1. ordered Hf0.5Zr0.5O2 (Pc), Mg–Ta complex (MgHf–TaHf), polar orthorhombic phase, Hf and Zr in alternate (001) planes, charge -2, spin 1/2, about C1 symmetry, nucleus: Ta with 7 O at 2.01 to 2.31 Å, part of the defect and with the most spin: DD-PBE0 on HSE06 geometries (remark: transition-metal guests' couplings missed their lab check; the orbital term is left out, and may be large; the isotropic part lacks core polarization) ¹⁸¹Ta anisotropic hyperfine parameter b (A∥ = a + 2b) -74.8 MHz
2. sapphire (Al2O3), Ta substitutional on Al (TaAl), charge +1, spin 1/2, about C1 symmetry, nucleus: Ta with 6 O at 1.91 to 2.09 Å, part of the defect and with the most spin: r2SCAN on HSE06 geometries (remark: transition-metal guests' couplings missed their lab check; the orbital term is left out, and may be large; the isotropic part lacks core polarization; in a test radical the isotropic part was over 25% off the all-electron value) ¹⁸¹Ta anisotropic hyperfine parameter b (A∥ = a + 2b) -76.1 MHz
3. HfO2 (Pca21), Ta on Hf's site next to interstitial H, charge -3, spin 1/2, about C1 symmetry, nucleus: Ta with 1 H at 1.79 Å and 6 O at 2.11 to 2.35 Å, part of the defect and with the most spin: HSE06 (remark: transition-metal guests' couplings missed their lab check; the electron may be partly the host's own; the orbital term is left out, and may be large; the isotropic part lacks core polarization; in a test radical the isotropic part was over 25% off the all-electron value) ¹⁸¹Ta anisotropic hyperfine parameter b (A∥ = a + 2b) 49.0 MHz
4. monoclinic ZrO2, N–Ta complex (NO–TaZr), charge +1, spin 1/2, on the O site with 3 Zr at a mean 2.09 Å, about C1 symmetry, nucleus: Ta with 6 O at 1.93 to 2.20 Å and 1 N at 2.03 Å, part of the defect, 2.03 Å from the atom with the most spin: r2SCAN on HSE06 geometries (remark: transition-metal guests' couplings missed their lab check; this charge is never the stable one; the isotropic part lacks core polarization; in a test radical the isotropic part was over 25% off the all-electron value) ¹⁸¹Ta anisotropic hyperfine parameter b (A∥ = a + 2b) -3.50 MHz